DFT results

Task: estimate the DFT (r2SCAN) result for Re solute atom at the [1-10]-axis Σ3 symmetric tilt CSL boundary on the (111) plane of bcc Mo (solute swapped for a Mo atom 2.9 Å from the plane of the boundary, one per 0.69 nm² of boundary area) (remark: this method missed its lab check).
Answer: segregation energy from a substitutional site in bulk Mo (negative if bound) -0.13 eV